reaction 5 TiCpCl3(g) + 31/4 Si3H8(g) → Ti5Si3(s) + 5 cyclo[CH(SiH3)CHCHCHCH](g) + 15/2 SiCl2(g) + 8 H2(g) + 31/4 SiH4(g) by ωB97M(2) with measured sublimation enthalpies and rev-vdW-DF2's formation energy of the solid (remark: the same calculation in ωB97M-V missed its lab check) -> enthalpy change of the reaction at 298 K 12.60 eV
reaction TaH3Cp2(g) + 3 SiH2Cl2(g) → TaSi2(s) + SiCl2(g) + 5 C2H2(g) + 5/2 H2(g) + 4 HCl(g) by ωB97M(2) with measured sublimation enthalpies and rev-vdW-DF2's formation energy of the solid (remark: the same calculation in ωB97M-V missed its lab check) -> enthalpy change of the reaction at 298 K 13.97 eV